Relaxed structures from a DFT study of interstitial O near the interface of amorphous HfO2 on amorphous SiO2

They can include metastable forms and reference structures, such as a clean host or a free molecule. Learned potentials proposed many of the starting structures, and made any amorphous part.

A periodic cell (Hf40O151Si35), relaxed in r2SCAN:
226
Lattice="11 0 0 0 11 0 0 0 24.3671" pbc="T T T"
O 7.166 3.783 0.105
O 9.616 5.506 0.149
Si 8.064 2.421 0.196
Hf 8.171 7.375 0.162
Hf 3.397 10.772 0.198
O 1.387 3.238 0.484
O 0.892 8.756 0.58
O 7.05 1.329 0.909
Hf 4.385 7.61 0.911
O 9.399 2.759 1.1
O 6.279 8.074 1.137
O 1.704 0.316 1.236
Hf 10.872 4.402 1.314
O 9.126 8.856 1.3
Hf 7.283 10.12 1.414
Hf 10.838 10.434 1.41
O 4.05 0.929 1.849
O 3.55 9.325 1.86
O 9.009 0.191 1.963
Hf 2.316 2.101 2.08
O 8.462 6.441 2.054
O 0.715 5.911 2.263
O 4.155 3.401 2.525
O 3.464 6.739 2.489
Hf 5.696 1.991 2.702
O 0.159 1.34 2.925
O 5.89 10.825 2.926
O 7.409 3.058 2.998
O 0.147 9.096 2.979
Hf 9.216 1.875 3.106
O 9.829 4.203 3.165
Hf 1.602 7.656 3.216
Hf 9.253 8.11 3.246
O 7.533 9.081 3.202
O 1.398 3.503 3.261
Hf 7.877 5.038 3.402
Hf 3.787 10.487 3.488
Hf 4.008 5.124 3.687
O 5.958 5.506 3.711
O 2.574 1.051 3.907
O 8.154 0.588 4.344
Hf 0.37 5.022 4.373
O 10.874 7.091 4.377
O 2.755 8.806 4.438
O 5.32 1.729 4.61
O 2.171 6.002 4.604
O 8.305 6.683 4.599
Hf 6.742 10.004 4.815
Hf 1.083 1.948 4.953
O 9.982 2.34 5.138
O 4.746 10.161 5.192
O 3.848 3.89 5.309
O 9.161 9.099 5.252
O 7.633 4.413 5.532
O 6.132 8.127 5.473
O 4.444 6.285 5.604
O 0.269 0.154 5.662
O 1.274 3.851 5.766
Hf 6.52 6.201 5.872
Hf 9.181 0.304 6.048
O 10.166 5.305 6.056
Hf 4.11 8.377 6.112
Hf 9.733 7.353 6.176
Hf 4.426 2.204 6.324
O 2.398 1.632 6.59
Hf 9.123 3.596 6.623
Hf 2.75 5.162 6.584
O 7.28 10.631 6.679
O 8.377 1.807 7.134
O 0.438 8.04 7.088
O 8.045 6.84 7.181
Hf 0.813 10.068 7.214
O 2.765 9.715 7.329
O 4.863 0.553 7.511
O 3.143 7.027 7.454
O 5.903 2.877 7.574
O 9.785 10.281 7.736
O 3.412 3.681 7.922
O 5.069 8.738 7.884
O 10.984 3.062 7.974
O 1.248 5.5 8.022
O 5.85 5.761 8.046
Hf 6.752 0.961 8.191
Hf 1.815 2.237 8.475
O 8.779 4.223 8.528
O 0.853 0.47 8.664
Hf 1.644 7.415 8.76
Hf 4.01 10.332 8.928
Hf 7.809 6.038 9.026
Hf 5.105 3.995 9.225
Hf 10.825 4.628 9.242
O 9.8 6.476 9.3
Hf 4.88 7.369 9.332
O 3.306 1.265 9.48
O 8.418 1.11 9.62
O 0.414 8.95 9.558
O 6.08 10.444 9.573
O 3.164 8.48 9.653
Hf 10.068 10.801 9.705
O 6.909 7.594 9.831
O 3.814 5.761 9.898
O 5.954 2.193 10.03
O 1.383 3.529 10.247
O 6.843 4.622 10.208
Hf 7.973 2.91 10.54
O 1.089 6.286 10.498
O 9.045 9.263 10.631
O 9.84 3.695 10.893
Hf 10.427 7.698 10.896
O 3.98 3.624 10.995
Hf 7.04 9.363 10.981
O 10.815 0.891 11.127
O 3.878 10.576 11.247
O 5.106 8.325 11.285
Hf 4.195 1.655 11.366
Hf 2.596 5.063 11.43
Hf 0.274 2.602 11.874
O 8.998 6.652 11.91
O 7.34 10.901 12.144
Si 4.172 9.305 12.196
O 2.366 1.867 12.313
O 7.843 2.449 12.409
O 0.351 8 12.577
O 5.423 1.566 12.891
O 1.056 4.355 12.929
Si 6.993 1.202 13.024
O 3.496 5.923 12.97
O 7.275 8.229 12.973
O 2.93 8.698 13.028
Si 8.411 7.081 13.329
O 5.219 9.756 13.389
Si 1.855 1.439 13.825
O 0.329 1.929 13.765
O 1.974 10.87 14.018
Si 0.067 7.661 14.12
Si 6.173 8.693 14.136
O 9.669 4.175 14.21
O 7.726 5.883 14.163
Si 4.335 6.06 14.336
O 9.462 7.832 14.319
Si 0.263 4.595 14.372
O 5.372 7.327 14.39
Si 2.323 9.364 14.39
O 7.451 0.938 14.552
O 5.086 4.633 14.563
O 0.443 6.177 14.585
O 2.813 2.196 14.863
O 0.995 8.663 14.973
Si 8.43 4.76 15.104
O 7.052 9.41 15.293
O 3.435 9.336 15.563
O 7.245 3.809 15.703
O 3.486 6.311 15.715
Si 7.671 10.884 15.732
O 0.735 3.939 15.769
Si 5.63 3.935 15.928
O 4.961 2.489 16.249
O 9.217 10.941 16.25
Si 3.41 2.044 16.354
O 9.176 5.424 16.373
O 0.314 1.504 16.803
O 3.109 0.56 16.89
O 6.833 0.332 17.03
Si 3.388 9.991 17.038
Si 0.912 3.012 17.073
O 5.12 4.87 17.175
Si 4.24 6.246 17.158
O 2.515 2.979 17.334
Si 10.027 0.723 17.428
O 5.346 7.408 17.397
O 4.782 9.893 17.766
Si 8.97 5.758 17.929
O 2.386 9.128 17.963
O 7.671 6.633 18.121
O 9.163 1.877 18.207
Si 6.197 10.44 18.194
O 3.138 6.524 18.313
O 0.177 3.539 18.426
O 10.25 6.594 18.436
Si 6.483 7.583 18.539
O 7.05 9.102 18.529
O 10.445 10.673 18.592
O 8.74 4.412 18.785
Si 9.715 3.162 19.044
Si 2.647 7.919 19.018
O 6.025 0.353 19.491
O 1.26 7.642 19.731
Si 10.713 7.292 19.802
O 5.958 7.151 20.012
O 9.899 8.648 20.147
Si 9.942 10.262 20.082
O 3.693 8.397 20.172
O 8.473 10.839 20.393
Si 7.072 0.581 20.679
O 9.733 2.907 20.659
O 7.26 2.166 20.816
O 10.518 6.241 21.036
Si 4.788 7.581 21.052
O 10.951 10.889 21.184
Si 8.43 2.911 21.637
O 4.03 6.292 21.671
O 6.403 0.005 22.015
O 7.914 4.392 22.009
O 5.461 8.538 22.189
O 1.076 1.87 22.549
Si 0.488 0.338 22.635
Si 10.706 6.741 22.555
O 1.139 7.526 22.61
O 2.706 4.113 22.712
O 5.32 4.261 22.683
Si 3.979 5.162 22.849
O 1.792 10.29 22.942
O 8.616 2.106 23.05
Si 6.204 9.747 22.975
O 9.517 7.621 23.077
Si 6.803 4.698 23.163
Si 2.134 2.761 23.413
O 10.777 5.359 23.578
O 6.86 6.236 23.553
Si 1.671 8.706 23.561
O 7.571 9.348 23.739
O 3.271 8.635 23.839
O 10.518 0.071 23.867
O 3.267 1.743 23.938
O 3.974 5.934 24.261
O 5.355 10.317 24.259

A periodic cell (Hf40O151Si35, charge -1, net moment 1 μB), relaxed in r2SCAN:
226
Lattice="11 0 0 0 11 0 0 0 24.3671" pbc="T T T"
O 7.03 3.441 0.087
Si 8.173 2.277 0.208
Hf 8.27 7.149 0.229
Hf 3.37 10.763 0.184
O 0.991 8.607 0.427
O 1.479 3.175 0.457
O 9.086 5.293 0.456
Hf 10.774 4.578 0.937
Hf 4.319 7.536 0.863
O 7.428 1.054 1.06
O 9.488 2.713 1.076
Hf 10.872 10.204 1.157
O 1.649 0.303 1.252
O 6.171 8.035 1.269
O 9.03 9.036 1.288
Hf 7.078 9.886 1.383
O 4.029 0.938 1.808
O 3.471 9.252 1.821
Hf 2.335 2.154 2.077
O 0.678 5.865 2.262
O 8.48 6.738 2.273
O 9.832 0.281 2.463
O 3.46 6.649 2.451
O 4.25 3.377 2.559
Hf 5.738 1.953 2.763
O 0.237 8.973 2.824
O 0.362 1.92 2.95
O 7.393 3.128 2.927
O 5.762 10.785 2.924
Hf 9.235 2.041 3.116
O 9.791 4.233 3.241
Hf 1.626 7.557 3.158
Hf 9.306 8.29 3.32
O 7.546 9.22 3.266
O 1.692 3.579 3.432
Hf 7.927 5.136 3.383
Hf 3.684 10.435 3.454
Hf 4.029 5.094 3.709
O 5.978 5.54 3.736
O 2.583 1.034 3.926
O 8.052 0.722 4.318
Hf 0.355 5.039 4.326
O 10.879 7.101 4.391
O 2.743 8.758 4.425
O 2.187 5.998 4.611
O 5.408 1.746 4.672
O 8.294 6.77 4.682
Hf 6.63 10.13 4.815
Hf 1.172 2.036 5.013
O 10.009 2.348 5.155
O 4.637 10.216 5.196
O 9.287 9.178 5.279
O 3.861 3.892 5.354
O 7.64 4.459 5.524
O 6.093 8.209 5.455
O 0.3 0.21 5.612
O 4.452 6.305 5.618
O 1.246 3.909 5.838
Hf 6.533 6.276 5.848
Hf 9.186 0.344 5.961
O 10.172 5.329 6.075
Hf 4.08 8.396 6.099
Hf 9.739 7.349 6.189
Hf 4.464 2.226 6.361
O 2.443 1.657 6.631
Hf 9.11 3.622 6.605
Hf 2.738 5.184 6.592
O 7.285 10.662 6.659
O 8.386 1.824 7.119
O 0.435 8.074 7.115
O 8.036 6.892 7.211
Hf 0.806 10.104 7.155
O 2.755 9.735 7.334
O 4.888 0.568 7.529
O 3.127 7.054 7.457
O 5.93 2.897 7.611
O 9.8 10.371 7.709
O 5.06 8.754 7.887
O 10.989 3.061 8.012
O 3.419 3.706 7.952
O 1.248 5.529 8.059
O 5.843 5.782 8.078
Hf 6.789 0.968 8.192
Hf 1.822 2.254 8.502
O 8.78 4.244 8.519
O 0.894 0.463 8.648
Hf 1.637 7.454 8.767
Hf 4.008 10.348 8.923
Hf 7.802 6.049 9.03
Hf 5.106 4.018 9.243
Hf 10.817 4.643 9.243
O 9.788 6.49 9.33
Hf 4.883 7.388 9.332
O 3.32 1.284 9.493
O 8.42 1.123 9.626
O 0.397 8.974 9.592
O 6.092 10.45 9.575
O 3.163 8.503 9.664
Hf 10.094 10.802 9.681
O 3.811 5.784 9.91
O 6.908 7.601 9.856
O 5.953 2.206 10.061
O 6.852 4.631 10.229
O 1.382 3.556 10.267
O 1.085 6.324 10.521
Hf 7.968 2.914 10.552
O 9.042 9.284 10.631
O 9.832 3.714 10.902
Hf 10.422 7.713 10.918
O 3.976 3.643 11.006
Hf 7.043 9.379 10.982
O 10.833 0.926 11.086
O 5.106 8.34 11.296
O 3.879 10.595 11.254
Hf 4.2 1.675 11.37
Hf 2.583 5.085 11.415
Hf 0.267 2.621 11.875
O 9.01 6.67 11.96
Si 4.169 9.321 12.199
O 7.327 10.912 12.161
O 2.362 1.876 12.32
O 7.842 2.455 12.426
O 0.34 8.043 12.604
O 5.413 1.587 12.91
O 1.044 4.367 12.94
O 3.486 5.944 12.948
Si 6.98 1.215 13.035
O 7.274 8.247 12.994
O 2.931 8.711 13.038
Si 8.415 7.112 13.368
O 5.208 9.772 13.399
Si 1.843 1.443 13.824
O 0.313 1.92 13.758
O 1.971 10.876 14.033
Si 0.065 7.687 14.143
Si 6.156 8.703 14.141
O 9.649 4.184 14.201
O 7.727 5.92 14.21
Si 4.319 6.069 14.312
Si 0.242 4.608 14.371
O 5.356 7.333 14.382
O 9.462 7.872 14.359
Si 2.336 9.373 14.405
O 5.068 4.64 14.542
O 7.417 0.95 14.569
O 0.416 6.191 14.59
O 2.786 2.208 14.871
O 1.018 8.662 15
Si 8.421 4.762 15.116
O 7.021 9.415 15.31
O 3.456 9.357 15.574
O 7.219 3.819 15.698
O 3.441 6.311 15.671
Si 7.637 10.89 15.741
O 0.711 3.936 15.762
Si 5.602 3.95 15.915
O 9.187 10.949 16.236
O 4.928 2.509 16.255
Si 3.378 2.055 16.363
O 9.191 5.37 16.397
O 0.285 1.501 16.812
O 3.088 0.568 16.894
O 6.801 0.332 17.043
Si 0.87 3.016 17.074
O 5.086 4.897 17.147
Si 4.184 6.258 17.119
Si 3.376 10 17.057
O 2.473 2.982 17.344
O 5.259 7.451 17.345
Si 10.006 0.699 17.428
O 4.742 9.931 17.843
Si 8.89 5.719 17.938
O 2.355 9.121 17.94
O 7.559 6.574 17.992
O 9.15 1.837 18.24
Si 6.188 10.436 18.219
O 3.073 6.503 18.265
O 0.113 3.557 18.408
O 10.111 6.573 18.516
Si 6.426 7.568 18.468
O 7.031 9.074 18.489
O 10.409 10.59 18.538
O 8.643 4.364 18.779
Si 2.575 7.89 18.984
Si 9.668 3.152 19.052
O 6.065 0.333 19.528
O 1.172 7.608 19.642
O 5.904 7.115 19.93
Si 10.645 7.238 19.879
O 3.62 8.339 20.145
Si 9.957 10.219 20.056
O 9.857 8.618 20.209
O 8.518 10.848 20.401
Si 7.111 0.56 20.719
O 9.719 2.927 20.664
O 7.266 2.147 20.878
Si 4.743 7.525 20.991
O 10.508 6.18 21.092
O 0.043 10.874 21.061
O 4.031 6.216 21.605
Si 8.449 2.897 21.687
O 6.468 10.938 22.043
O 7.924 4.353 22.132
O 5.431 8.499 22.095
O 1.197 7.586 22.384
Si 0.515 0.311 22.537
O 1.053 1.849 22.514
O 2.761 3.999 22.599
Si 10.909 6.558 22.635
O 5.327 4.223 22.687
Si 3.966 5.094 22.793
Si 6.196 9.645 22.943
O 1.827 10.29 22.892
O 8.712 2.027 23.045
Si 6.785 4.579 23.289
O 9.707 7.399 23.277
Si 2.156 2.708 23.368
Si 1.76 8.665 23.399
O 0.386 5.326 23.551
O 3.344 8.63 23.742
O 7.496 9.116 23.714
O 10.482 10.965 23.7
O 3.291 1.632 23.787
O 6.763 6.107 23.772
O 3.881 5.888 24.191
O 5.362 10.262 24.242

A periodic cell (Hf40O151Si35, charge -2), relaxed in r2SCAN:
226
Lattice="11 0 0 0 11 0 0 0 24.3671" pbc="T T T"
Si 8.874 3.415 0.022
Hf 8.202 7.263 0.192
O 9.328 4.96 0.32
Hf 3.315 10.82 0.285
O 1.594 3.177 0.441
O 0.842 8.689 0.375
Hf 4.243 7.565 0.923
O 9.735 2.666 1.142
Hf 0.228 4.679 1.055
O 6.112 7.952 1.234
Hf 10.815 10.314 1.153
O 1.579 0.424 1.263
O 8.992 9.02 1.275
O 7.111 0.879 1.466
Hf 7.028 9.915 1.467
O 3.992 0.905 1.891
O 3.24 9.213 1.98
O 8.523 6.625 2.113
Hf 2.369 2.265 2.236
O 0.654 6.173 2.235
O 9.748 0.237 2.487
O 4.39 3.299 2.548
O 3.46 6.681 2.522
Hf 5.858 1.809 2.759
O 0.215 9.055 2.827
O 7.476 3.116 2.929
O 2.006 4.159 2.942
O 5.592 10.536 3.03
Hf 9.312 2.009 3.079
O 0.491 2.169 3.194
O 9.86 4.319 3.199
Hf 1.67 7.721 3.213
Hf 9.301 8.253 3.266
O 7.536 9.158 3.3
Hf 7.928 5.095 3.358
Hf 3.939 4.993 3.627
Hf 3.626 10.452 3.585
O 5.972 5.495 3.72
O 2.623 1.151 4.05
Hf 0.414 5.085 4.267
O 7.989 0.653 4.354
O 10.86 7.134 4.391
O 8.283 6.741 4.604
O 2.659 8.829 4.603
O 5.455 1.583 4.72
O 2.166 6.096 4.712
Hf 6.578 10.089 4.848
Hf 1.037 1.885 5.127
O 9.917 2.245 5.194
O 3.893 3.861 5.349
O 9.251 9.133 5.282
O 4.579 10.192 5.339
O 7.64 4.421 5.507
O 6.062 8.172 5.477
O 1.299 3.832 5.621
O 4.435 6.278 5.629
O 0.236 0.09 5.69
Hf 6.491 6.218 5.759
Hf 9.105 0.286 5.981
O 10.195 5.274 6.029
Hf 9.722 7.307 6.146
Hf 4.069 8.351 6.156
Hf 4.443 2.145 6.314
Hf 2.757 5.163 6.55
Hf 9.095 3.588 6.575
O 2.431 1.597 6.686
O 7.232 10.617 6.713
O 0.405 7.995 7.124
O 8.348 1.8 7.157
O 8.014 6.805 7.153
Hf 0.72 10.017 7.267
O 3.209 6.972 7.544
O 2.672 9.629 7.473
O 4.839 0.547 7.598
O 5.887 2.86 7.592
O 9.72 10.306 7.765
O 0.032 3.062 7.936
O 5.047 8.748 7.93
O 3.384 3.683 7.967
O 1.246 5.508 8.014
O 5.819 5.739 8.087
Hf 6.75 0.948 8.206
Hf 1.83 2.215 8.519
O 8.794 4.207 8.514
O 0.806 0.471 8.691
Hf 1.663 7.424 8.748
Hf 7.79 6.013 8.98
Hf 3.984 10.301 8.975
Hf 5.088 3.987 9.21
Hf 10.824 4.622 9.203
O 9.776 6.459 9.329
Hf 4.882 7.344 9.34
O 3.281 1.228 9.545
O 8.405 1.113 9.65
O 0.406 8.958 9.552
O 6.079 10.428 9.611
O 3.172 8.436 9.744
Hf 10.039 10.811 9.714
O 6.918 7.567 9.845
O 3.825 5.741 9.934
O 5.942 2.183 10.06
O 6.85 4.606 10.211
O 1.375 3.529 10.257
Hf 7.975 2.918 10.541
O 1.091 6.297 10.492
O 9.05 9.246 10.639
O 9.849 3.676 10.884
Hf 10.448 7.697 10.887
O 3.97 3.605 11.01
Hf 7.046 9.342 10.972
O 10.8 0.869 11.167
O 5.133 8.308 11.335
O 3.877 10.561 11.294
Hf 4.227 1.649 11.367
Hf 2.587 5.051 11.396
Hf 0.28 2.582 11.864
O 9.066 6.658 11.969
O 7.344 10.891 12.142
Si 4.194 9.293 12.229
O 2.379 1.857 12.321
O 7.849 2.447 12.419
O 0.376 8.078 12.575
O 5.433 1.562 12.922
O 1.03 4.363 12.892
O 3.473 5.923 12.948
Si 7.002 1.193 13.014
O 7.311 8.254 12.986
O 2.984 8.691 13.122
Si 8.458 7.131 13.355
O 5.238 9.767 13.422
Si 1.881 1.444 13.831
O 0.348 1.91 13.769
Si 0.112 7.715 14.112
Si 6.186 8.682 14.132
O 2.047 10.885 14.094
O 9.651 4.219 14.195
O 7.725 5.95 14.176
Si 0.25 4.634 14.313
Si 4.32 6.071 14.295
O 9.507 7.888 14.346
O 5.38 7.316 14.359
O 7.461 0.912 14.544
O 5.066 4.643 14.545
O 0.457 6.208 14.544
Si 2.402 9.383 14.478
O 2.833 2.233 14.863
O 1.06 8.665 15.013
Si 8.428 4.817 15.094
O 7.044 9.367 15.319
O 0.746 3.925 15.667
O 7.245 3.858 15.69
O 3.471 6.354 15.669
O 3.51 9.378 15.673
Si 7.639 10.852 15.72
Si 5.632 4.002 15.924
O 9.186 10.868 16.229
O 4.934 2.587 16.321
O 9.174 5.519 16.346
Si 3.389 2.099 16.369
O 0.284 1.472 16.776
O 3.104 0.611 16.899
O 6.755 0.333 16.973
Si 0.849 3.01 16.978
O 5.18 5.013 17.133
Si 4.24 6.349 17.101
Si 3.416 10.059 17.146
O 2.436 3.002 17.328
Si 10.004 0.659 17.388
O 5.266 7.59 17.351
Si 8.83 5.775 17.896
O 7.574 6.73 18.006
O 2.376 9.162 17.996
O 9.087 1.811 18.102
O 4.715 10.109 18.063
O 10.998 3.623 18.207
O 3.14 6.543 18.262
Si 6.216 10.586 18.281
O 8.468 4.34 18.548
Si 6.415 7.688 18.501
O 10.392 10.595 18.544
O 10.073 6.46 18.621
O 7.009 9.196 18.577
Si 9.56 3.187 18.819
Si 2.589 7.897 19
O 6.316 0.61 19.503
O 1.186 7.505 19.585
O 5.88 7.179 19.941
Si 10.676 7.168 19.929
Si 10.01 10.188 20.077
O 3.586 8.349 20.198
O 9.935 8.582 20.22
O 9.693 3.032 20.408
O 8.571 10.748 20.505
Si 7.205 0.511 20.847
Si 4.702 7.503 21.02
O 0.106 10.886 21.035
O 10.591 6.144 21.181
O 7.495 1.983 21.377
Si 8.623 3.106 21.608
O 3.986 6.165 21.558
O 7.783 4.479 21.796
O 6.325 10.737 21.927
O 5.345 8.361 22.225
O 1.168 7.742 22.328
Si 0.516 0.364 22.527
O 1.111 1.873 22.47
O 2.756 3.997 22.588
O 5.281 4.213 22.688
Si 10.998 6.627 22.697
Si 3.933 5.104 22.801
O 1.819 10.367 22.915
O 9.45 2.861 22.967
Si 6.101 9.57 22.996
Si 6.775 4.616 23.088
O 9.706 7.324 23.325
Si 2.224 2.672 23.352
Si 1.704 8.768 23.419
O 10.43 0.058 23.649
O 3.365 1.596 23.727
O 0.658 5.549 23.696
O 6.867 6.104 23.651
O 7.455 9.099 23.715
O 3.259 8.684 23.839
O 7.259 3.508 24.215
O 3.886 5.927 24.182
O 5.294 10.209 24.282

A periodic cell (Hf40O151Si35, charge -2), relaxed in r2SCAN:
226
Lattice="11 0 0 0 11 0 0 0 24.3671" pbc="T T T"
Si 8.259 2.148 0.129
Hf 3.342 10.853 0.268
O 1.567 3.268 0.494
O 1.047 8.74 0.529
O 7.351 5.271 0.725
Hf 4.269 7.621 0.941
O 9.516 2.832 0.976
O 7.689 0.939 1.117
Hf 10.966 4.457 1.059
O 6.188 7.987 1.127
O 1.69 0.492 1.297
O 9.051 9.323 1.334
Hf 10.926 10.339 1.273
Hf 7.101 9.945 1.399
O 8.946 6.746 1.801
O 4.09 0.99 1.881
O 3.505 9.36 1.876
Hf 2.532 2.381 2.208
O 0.79 5.859 2.165
O 4.508 3.354 2.52
O 3.481 6.778 2.573
O 10.178 0.495 2.657
Hf 7.85 5.214 2.7
Hf 5.871 1.915 2.825
O 7.476 3.129 2.895
O 0.245 9.021 2.883
O 5.801 10.742 2.927
O 9.732 4.401 2.987
Hf 9.334 2.142 3.111
O 2.312 4.144 3.138
O 0.487 2.692 3.183
Hf 9.326 8.233 3.154
O 7.461 9.001 3.179
Hf 1.618 7.595 3.271
Hf 3.709 10.517 3.507
O 6.048 5.489 3.587
Hf 4.013 5.08 3.675
O 2.519 1.129 3.917
Hf 0.455 4.872 4.139
O 8.035 0.653 4.236
O 10.821 7.005 4.224
O 8.262 6.612 4.341
O 2.722 8.838 4.461
O 5.338 1.693 4.684
O 2.075 6.089 4.751
Hf 6.68 9.991 4.766
Hf 1.053 1.876 5.082
O 9.929 2.27 5.157
O 9.188 9.061 5.195
O 4.691 10.16 5.195
O 3.951 3.912 5.389
Hf 6.593 6.145 5.523
O 4.468 6.304 5.492
O 6.124 8.154 5.47
O 1.33 3.78 5.647
O 0.24 0.085 5.663
O 7.437 4.322 5.816
Hf 9.122 0.287 5.926
O 10.172 5.168 5.87
Hf 9.746 7.202 5.997
Hf 4.129 8.335 6.082
Hf 4.432 2.21 6.389
Hf 2.733 5.154 6.537
O 2.424 1.595 6.643
Hf 9.04 3.586 6.591
O 7.249 10.611 6.62
O 8.059 6.738 7.028
O 0.37 7.941 7.034
O 8.366 1.751 7.115
Hf 0.71 9.964 7.224
O 2.679 9.639 7.374
O 4.848 0.503 7.526
O 3.176 6.973 7.452
O 5.893 2.809 7.676
O 9.715 10.312 7.71
O 5.036 8.718 7.889
O 0.026 3.029 7.977
O 3.385 3.647 7.957
O 1.22 5.472 7.998
Hf 6.758 0.894 8.169
O 5.75 5.728 8.156
Hf 1.809 2.188 8.511
O 8.8 4.179 8.532
O 0.831 0.413 8.656
Hf 1.647 7.38 8.719
Hf 7.749 5.982 8.879
Hf 3.968 10.281 8.917
Hf 10.808 4.597 9.238
Hf 5.075 3.982 9.255
O 9.729 6.418 9.34
Hf 4.879 7.324 9.318
O 3.295 1.213 9.513
O 0.376 8.899 9.48
O 8.397 1.089 9.616
O 6.084 10.391 9.565
O 3.149 8.43 9.675
Hf 10.037 10.793 9.671
O 6.928 7.546 9.8
O 3.762 5.75 9.938
O 5.93 2.158 10.113
O 6.858 4.586 10.196
O 1.373 3.505 10.275
Hf 7.957 2.89 10.535
O 1.057 6.262 10.474
O 9.048 9.241 10.621
O 9.836 3.65 10.904
Hf 10.405 7.659 10.869
O 3.959 3.602 11.031
Hf 7.04 9.313 10.951
O 10.806 0.861 11.112
O 5.124 8.289 11.307
O 3.884 10.541 11.267
Hf 4.217 1.627 11.365
Hf 2.564 5.038 11.418
Hf 0.266 2.559 11.877
O 9.048 6.641 12.002
O 7.305 10.86 12.13
Si 4.191 9.276 12.21
O 2.365 1.847 12.329
O 7.836 2.409 12.411
O 0.364 8.024 12.548
O 5.407 1.534 12.93
O 1.004 4.329 12.941
Si 6.978 1.165 13.011
O 3.459 5.902 12.97
O 7.283 8.221 13
O 2.965 8.673 13.079
Si 8.444 7.115 13.39
O 5.217 9.74 13.42
Si 1.861 1.427 13.836
O 0.321 1.87 13.773
Si 0.089 7.691 14.091
Si 6.168 8.668 14.148
O 2.046 10.867 14.07
O 9.625 4.172 14.258
O 7.75 5.953 14.274
Si 4.3 6.053 14.324
O 9.495 7.914 14.343
Si 0.221 4.603 14.368
O 5.354 7.305 14.389
Si 2.381 9.357 14.438
O 7.443 0.895 14.541
O 5.056 4.631 14.577
O 0.4 6.188 14.558
O 2.781 2.222 14.888
O 1.04 8.648 14.976
Si 8.42 4.782 15.176
O 7.029 9.373 15.326
O 3.466 9.337 15.647
O 3.432 6.321 15.688
Si 7.606 10.867 15.747
O 7.209 3.846 15.757
O 0.712 3.951 15.762
Si 5.589 3.968 15.96
O 4.901 2.536 16.314
O 9.129 10.957 16.319
Si 3.352 2.064 16.387
O 9.199 5.392 16.456
O 0.228 1.532 16.837
O 3.057 0.57 16.903
O 6.694 0.333 16.989
Si 0.836 3.041 17.083
Si 4.166 6.291 17.141
Si 3.351 10.007 17.119
O 5.082 4.939 17.18
O 2.436 2.98 17.369
O 5.22 7.503 17.386
Si 9.954 0.744 17.479
Si 8.87 5.779 17.984
O 7.542 6.646 17.982
O 2.321 9.122 17.993
O 4.677 9.992 17.984
Si 6.151 10.504 18.247
O 9.102 1.897 18.276
O 3.039 6.512 18.279
O 0.074 3.61 18.401
Si 6.407 7.629 18.492
O 7 9.143 18.509
O 10.073 6.646 18.587
O 10.38 10.662 18.607
O 8.618 4.433 18.837
Si 2.559 7.886 19.034
Si 9.642 3.211 19.086
O 6.113 0.474 19.509
O 1.171 7.6 19.732
O 5.925 7.173 19.961
Si 10.625 7.295 19.951
Si 9.938 10.3 20.132
O 3.614 8.315 20.182
O 9.88 8.695 20.287
O 8.486 10.897 20.473
Si 7.107 0.686 20.75
O 9.761 2.986 20.687
O 7.313 2.267 20.917
Si 4.779 7.568 21.045
O 0.016 10.977 21.125
O 10.454 6.247 21.171
O 4.105 6.259 21.697
Si 8.535 2.913 21.777
O 6.394 0.096 22.055
O 5.389 8.668 22.068
O 8.129 4.315 22.422
Si 0.53 0.375 22.601
O 1.108 1.907 22.571
O 1.162 7.513 22.59
O 2.792 4.096 22.663
Si 10.773 6.61 22.729
Si 4.037 5.164 22.91
Si 6.133 9.796 22.947
O 1.819 10.311 22.893
O 8.865 1.866 22.989
O 5.369 4.287 22.978
O 6.863 6.309 23.057
Si 2.236 2.76 23.394
O 9.615 7.489 23.352
Si 6.887 4.645 23.532
Si 1.754 8.708 23.474
O 10.946 5.294 23.676
O 7.466 9.252 23.672
O 10.537 0.037 23.79
O 3.37 1.699 23.802
O 3.346 8.687 23.785
O 6.975 3.065 24.285
O 3.843 5.979 24.29
O 5.354 10.354 24.29
Hf 7.929 7.275 24.353
